Calculated properties

Ga at the Σ5 (001) twist grain boundary in fcc Cu, substituting for Cu 1.1 Å from the boundary plane, one solute atom per 0.64 nm² / r²SCAN (remark: this method missed its lab check) / segregation energy ΔE_seg from a bulk Cu substitutional site (negative if bound) -0.12 eV
Bi at the Cu(001)/TiN(001) coincidence interface, solute substitution for Cu at a distance of 1.3 Å from the interface plane, one solute per 0.83 nm², 13:9 surface-cell coincidence, 33.7° rotation, strain on TiN 1.5% and 1.5% / r²SCAN (remark: not checked against measurements; an idealized interface, with no sites tried inside the TiN) / segregation energy ΔE_seg from a bulk Cu substitutional site (negative if bound) -1.09 eV
interfacial Ge in the coincidence cell of Cu(111) on Ta-terminated trigonal Ta2N(0001), areal solute density 1/0.72 nm⁻², commensurate 13:9 surface cells, θ = 13.9°, ε(Ta2N) = -1.2%, -1.2% / r²SCAN (remark: not checked against measurements; an idealized interface, with no sites tried inside the Ta2N) / E_seg at the most favorable segregation site, relative to a substitutional site in bulk Cu (negative if bound) -0.33 eV
Mo at the Cu(111)/bcc Ta(110) coincidence interface, areal solute density 1/0.78 nm⁻², commensurate 14:10 surface cells, θ = 10.2°, ε(Ta) = 3.1%, -2.7% / RPBE (remark: not checked against measurements; an idealized interface, with no sites tried inside the Ta) / E_seg at the most favorable segregation site, relative to a substitutional site in bulk Cu (negative if bound) -1.14 eV